DFT results

## monoclinic HfO2 (space group P21/c), C on O's site next to Si on Hf's site, charge +3, spin 1/2, on the O site with 3 Hf at a mean 2.08 Å, about C1 symmetry, nucleus: Hf with 6 O at 2.02 to 2.23 Å and 1 C at 2.71 Å, 2.71 Å from the atom with the most spin
HSE06 results
remark: the isotropic part lacks core polarization
principal component of A(¹⁷⁷Hf) with the smallest absolute value: -5.72 MHz
intermediate-magnitude principal value of the ¹⁷⁷Hf hyperfine tensor: -19.0 MHz
hafnium-177 hyperfine interaction tensor eigenvalue farthest from zero: -20.2 MHz